DFT results

## NbVCu4 in C2/m
RPA@r2SCAN results
enthalpy of mixing ΔH_mix from the Immm end members NbCu₂ and VCu₂: -6.033 meV per atom